Si<sub>4</sub>BiAs<sub>5</sub> in Cm, No. 8; r²SCAN+rVV10; magnetic moment 0.00 μB per atom
NiCuF<sub>6</sub> in P-1, No. 2; r2SCAN; enthalpy of formation -1.79 eV atom⁻¹
Na2MgCl4 in I-42d; r²SCAN+rVV10; magnetic moment 0.00 μB per atom
MgHgO2 in R-3m; HSE06; cell volume per atom 13.4 Å³/atom
Na<sub>3</sub>CsO<sub>2</sub> in R-3m, No. 166; rev-vdW-DF2; enthalpy of formation -1.28 eV atom⁻¹
Cs3GdCu2S4 in R-3m; r2SCAN; magnetic moment 0.00 μB per atom
Rb<sub>2</sub>PoI<sub>6</sub> in I4/m, No. 87; a fit to the RPA's screening (on r²SCAN's bands); inverse screening radius 1.10 Å⁻¹
CoLuH<sub>6</sub> in R-3m, No. 166; r2SCAN; enthalpy of formation -0.35 eV atom⁻¹